crystal; case; method; remark; result
interstitial O near the interfaces of the Si(110)/SiO2/HfO2 stack; 1.6 Å into the amorphous HfO2 from interface 3, the second interface of SiO2 with HfO2, bonded to 2 Hf + 1 O at charge 0, bonded to 3 Hf at charge -2; TASK; "one site in one model; one charge is only metastable; its depth differs with its charge; the same calculation in HSE06 missed its lab check"; E(0/-1) − E_V, with E_V of Si -0.61 eV
reaction HI* → H* + I* on Mo(110) precovered with 1.7 PhEt per nm²; 1.75 nm² cell, PhEt: ethylbenzene; r2SCAN+rVV10//rev-vdW-DF2; "the same calculation in rev-vdW-DF2 missed its lab check on clean surfaces' barriers; the search may have missed a lower arrangement of the layer; the clean surface was searched harder than the layer; the saddle is mainly another motion than the bond's breaking; the clean surface's cell may differ in width; the clean surface's value is doubtful"; E_TS(covered) − E_TS(clean), both relative to the gas phase 0.09 eV